First-principles data

Compound, Space group, Theory, Result
KFeTiSe3, P2_1/m, r2SCAN, cell volume per atom 24.0 Å³/atom
cebaite-(Ce) (Ba3Ce2(CO3)5F2), -, r²SCAN+U, b-axis electron effective mass 44 m₀